First-principles data

We ran HSE06 on r²SCAN geometries on an O atom (bonded to 3 In; to 3 In and 1 Ga without the defect; 2.90 Å from the defect) at interstitial H (charge +1; as a hydroxyl; nearest metals In at 2.6 Å, In at 2.6 Å, In at 2.9 Å, In at 3.2 Å and Ga at 3.4 Å) in amorphous In-Ga-O with In:Ga = 2:1 (remark: such values missed their lab check; a learned potential made the glass) and found that its quadrupole coupling C_Q of ¹⁷O is 2.46 MHz.